Calculated properties

Crystal  Symmetry  Method  Volume [Å³ per atom]
Mg2Zn3CdO6  Cm  r2SCAN  12.5